According to r²SCAN, La$_2$FeGa$_{10}$ (space group I4/mmm) has a total magnetic moment per atom of 0.00 μB per atom.
At the r²SCAN level, sodium zinc antimonide (space group P6$_3$mc) shows a total magnetic moment per atom of 0.00 μB per atom.